Simulation summary

Crystal, Space group, System, Method, Remark, Result, lab value
fluorite-type SrCl2(111) surface, -, t_film = 4.0 Å, DFT-PBEsol, -, average nearest-neighbor distance ⟨dNN⟩ 3.020 angstrom; film thickness measured between the outermost atomic centers 2.175 angstrom; minimum nearest-neighbour distance 3.020 angstrom, -
Sn2GeSi, R3m, -, DFT (r2SCAN), -, calculated HOMO-LUMO gap 0.000 eV, -
tetragonal PbMgO2, "P4mm, #99", "Vac(Mg)⁰ (site 3 of 3), 24-atom cell, μi = μi(pure element)", TPSS, doubtful: it includes the strain energy of another functional's geometry, formation energy 7.05 eV, -
L10 NiFe, P4/mmm, "(101) surface, 16.5 Å film", DFT-PBE, -, total magnetic moment per atom 1.66 Bohr magnetons per atom, -
LiTiO2, P4/mmm, -, DFT-PBE, -, enthalpy of formation -2.63 eV atom⁻¹, -
hexagonal Zn5Ca, "P6/mmm, #191", -, revPBE, doubtful: it includes the strain energy of another functional's geometry, enthalpy of formation -0.18 eV atom⁻¹, "formation enthalpy = -33 kcal/mol (hexagonal, 298 K)"
monoclinic Sb2GaAl2As5, "Cm, #8", -, PET-MAD-S 1.6 (machine-learned potential), -, incompressibility 46 GPa, -
hexagonal AlInO3(10-10) surface, "P6_3/mmc, #194", t_film = 11.3 Å, DFT-PBEsol, -, average nearest-neighbor distance ⟨dNN⟩ 1.917 angstrom; film thickness measured between the outermost atomic centers 10.54 angstrom; minimum nearest-neighbour distance 1.758 angstrom, -
Bi2Se2Te, -, sheet, DFT-PBE, -, valence band maximum below the vacuum level 5.95 eV, -
trigonal HfSeS, "P3m1, #156", "2D sheet, 2-layer", HSE06@PBE, -, valence band maximum below the vacuum level 6.16 eV, -
Ge3Si5, Pmm2, "Sn substituting for Ge (site 1 of 3), 1 in 12", PET-OMAD-S (machine-learned potential), -, energy of substitution 0.44 eV, -
tetragonal GaCo3Fe2(110) surface, "P4/mmm, #123", t_film = 8.0 Å, DFT-PBEsol, -, surface energy γ 2.27 J/m^2, -